[HISS] interstitial H defect in the near-interface region of an amorphous Al2O3/bixbyite In2O3(001) stack, 4.9 Å into the amorphous Al2O3 from interface 2, bonded to 1 O at charge +1, bonded to 2 Al at charge -1 (remark: one site in one model; a metastable level in HSE06; its depth differs with its charge; the same calculation in HSE06 missed its lab check): transition level above valence band of bixbyite In2O3 (0/-1) = 2.97 eV